Computed values

DFT-r2SCAN run on lithium zinc nitride (#62) finished: net magnetization = 0.00 μB per atom
r2SCAN+rVV10 run on Ba3Ge2Si2Te (#8) finished: net magnetization = 0.00 μB per atom
DFT-r2SCAN run on Co4GaAl3 (#229) finished: net magnetization = 0.00 μB per atom
HSE06+D3 run on Hg2(BF4)F3 (R-3m) finished: net magnetization = 0.00 μB per atom
r2SCAN0 run on KZn7Pd7AuF48 (R3) finished: net magnetization = 0.00 μB per atom
r2SCAN+rVV10 run on KY2Ge2Te2 (#166) finished: net magnetization = 0.00 μB per atom
HSEsol run on RbCu15ZnBe7Ge8Te32 (#1) finished: net magnetization = 0.00 μB per atom
DFT-r2SCAN run on thallium metavanadate (#57) finished: net magnetization = 0.00 μB per atom
DFT-r2SCAN run on Li4Mg24Zn8Hf3O40 (#1) finished: net magnetization = 0.00 μB per atom
DFT-r2SCAN run on KBiSe2 (#166) finished: net magnetization = 0.00 μB per atom
r2SCAN+rVV10 run on LiCa3AlAs2Se2 (#14) finished: net magnetization = 0.00 μB per atom
r2SCAN+rVV10 run on CsZr2(AsO4)3 (#167) finished: net magnetization = 0.00 μB per atom